Computed values

Within ωB97M-V//ωB97X-D3(BJ), the reactant-side complex (gas-phase ligand exchange, PtCl₂(CO)₂ + Ga(CH₃)₃ → Pt(CH₃)Cl(CO)₂ + Ga(CH₃)₂Cl) (singlet) (remark: not checked against measurements) is found to have an enthalpy relative to the separated reactants at 298 K of -35.3 kJ mol⁻¹.
the AlH(CH₃)₂···O pre-reaction complex for gas-phase abstraction leading to AlH(CH₂)(CH₃) + OH (triplet) was studied in r²SCAN-D4//ωB97X-D3(BJ) (remark: not checked against measurements), where its enthalpy relative to the separated reactants at 298 K equals -196.2 kJ mol⁻¹.
the product complex of the gas-phase ligand exchange Ni(CH2CHCH2)Cp + Al(N(CH3)2)3 → Ni(N(CH3)2)Cp + Al(CH2CHCH2)(N(CH3)2)2 (singlet) was studied in PBE0-D3(BJ)//ωB97X-D3(BJ) (remark: not checked against measurements), where its enthalpy relative to the separated reactants at 298 K equals -101.4 kJ mol⁻¹.
the reactant-side complex (gas-phase oxidative addition, IrCl(CO)₂ + HI → IrHClI(CO)₂) (singlet) was studied in PW6B95-D3(BJ)//ωB97X-D3(BJ) (remark: not checked against measurements), where its enthalpy relative to the separated reactants at 298 K equals -69.7 kJ mol⁻¹.
the reactant-side complex (gas-phase protolysis, NiCl₂ + CH₃CH₂OH → Ni(CH₃CH₂O)Cl + HCl) (triplet) was studied in ωB97M-V//ωB97X-D3(BJ) (remark: not checked against measurements), where its enthalpy relative to the separated reactants at 298 K equals -100.8 kJ mol⁻¹.
the reactant complex of the gas-phase abstraction Rh(MeCp)(chd) + H → Rh(cyclo[CH2CHCHCHCHCH])(MeCp) + H2 (doublet; chd: 1,3-cyclohexadiene) was studied in r²SCAN-D4//ωB97X-D3(BJ) (remark: not checked against measurements), where its enthalpy relative to the separated reactants at 298 K equals -119.0 kJ mol⁻¹.
the product complex for the gas-phase ligand-exchange reaction VCl₄ + Al(C₂H₅)₃ → V(C₂H₅)Cl₃ + Al(C₂H₅)₂Cl (doublet) was studied in PW6B95-D3(BJ)//ωB97X-D3(BJ) (remark: not checked against measurements), where its enthalpy relative to the separated reactants at 298 K equals -163.7 kJ mol⁻¹.
the product complex of the gas-phase silylation TaCp(CO)4 + SiH4 → Ta(SiH3)(CO)4 + CpH (singlet) was studied in r²SCAN-D4//ωB97X-D3(BJ) (remark: not checked against measurements), where its enthalpy relative to the separated reactants at 298 K equals 109.4 kJ mol⁻¹.
the reactant complex of the gas-phase oxidative addition Ru(Me-amd)2(CO) + CH3CH2I → Ru(Me-amd)2(C2H5)I(CO) (singlet; Me-amd: N,N'-dimethylacetamidinate) was studied in PBE0-D3(BJ)//ωB97X-D3(BJ) (remark: not checked against measurements), where its enthalpy relative to the separated reactants at 298 K equals -66.7 kJ mol⁻¹.
an intermediate of the gas-phase ligand exchange Mo(CH2CHCH2)Cp(CO)2 + AlH(CH3)2 → MoHCp(CO)2 + Al(CH2CHCH2)(CH3)2 (singlet, with both the old and the new bonds) was studied in r²SCAN-D4//ωB97X-D3(BJ) (remark: not checked against measurements), where its enthalpy relative to the separated reactants at 298 K equals -38.6 kJ mol⁻¹.
Within r²SCAN-D4//ωB97X-D3(BJ), the product complex for the gas-phase ligand-exchange reaction ReF₆ + AlCl₃ → ReClF₅ + AlCl₂F (doublet) (remark: not checked against measurements; strong spin-orbit coupling is left out) is found to have an enthalpy relative to the separated reactants at 298 K of -78.8 kJ mol⁻¹.